## alpha-quartz silica (#154), Li–C defect pair (Li_i–C_Si), C1-symmetric defect with net charge 0
HSE06 at r²SCAN's lattice results
average distance between the defect C atom and 2 neighboring O atoms: 1.339 Å